Calculated properties

Compound; Space group; Case; Method; Result
gallium nitride GaN; -; Be-As pair (Be_Ga–As_N), charge 0, spin 1/2, about Cs symmetry, nucleus: Ga with 4 N at 1.97 to 1.98 Å, 3.14 Å from the atom with the most spin; hybrid DFT (HSE06); "C_Q(⁶⁹Ga) 7.38 MHz; EFG asymmetry (V_xx − V_yy)/V_zz 0.09; spin density integrated over the atom's Voronoi cell -0.001 electrons; spin-up minus spin-down s occupation in the atom's PAW sphere -0.001 electrons; integrated d spin density inside the atomic PAW sphere 0.001 electrons"
β-Ga2O3; C2/m; Ir on Ga's site, charge +1, spin 1/2, on the Ga site with 6 O at a mean 2.00 Å, about Cs symmetry, nucleus: Ga with 6 O at 1.92 to 2.10 Å, 3.1 Å from the atom with the most spin, mean of 2 alike; hybrid DFT (HSE06); "C_Q(⁶⁹Ga) 11.7 MHz; EFG asymmetry (V_xx − V_yy)/V_zz 0.14; spin density integrated over the atom's Voronoi cell -0.001 electrons"
4H-SiC; -; C-Ga pair (C_i–Ga_Si), 4H polytype, charge 0, spin 1/2, on the quasi-cubic site of Si, about Cs symmetry, nucleus: Ga with 5 C at 1.96 to 2.21 Å, part of the defect, 2.2 Å from the atom with the most spin; r2SCAN on HSE06 geometries; "C_Q(⁶⁹Ga) 66.1 MHz; spin density integrated over the atom's Voronoi cell -0.002 electrons"
indium gallium zinc oxide InGaZnO4; P2/m; vacancy-N pair (V_In–N_O), Ga and Zn ordered in rows, charge +1, spin 1/2, on the In site with 6 O at a mean 2.19 Å and the O site with 1 Ga and 3 In at a mean 2.15 Å, about C1 symmetry, nucleus: Ga with 5 O at 1.86 to 2.11 Å, 2.95 Å from the atom with the most spin; hybrid DFT (HSE06); "C_Q(⁶⁹Ga) 28.4 MHz; EFG asymmetry (V_xx − V_yy)/V_zz 0.10; spin density integrated over the atom's Voronoi cell 0.003 electrons; spin-up minus spin-down s occupation in the atom's PAW sphere 0.001 electrons; site-projected net spin of p character (PAW sphere) 0.002 electrons; integrated d spin density inside the atomic PAW sphere 0.001 electrons"